DFT results

r2SCAN on r2SCAN+rVV10 geometries gives a free-standing (001) slab of polar orthorhombic (Pca21) HfO2 with 6 cation layers (P ∥ c, 1×2 supercell of area 52 Å², 2 OH⁻/H⁺ adsorbate pairs on the +/− polar faces, 1 Ca on Hf sites plus 1 V_O, dopants in the first cation layer at the + face) (remark: not checked against measurements) a solution energy (taking up rock-salt CaO and giving off monoclinic HfO2) of -0.600 eV per Ca.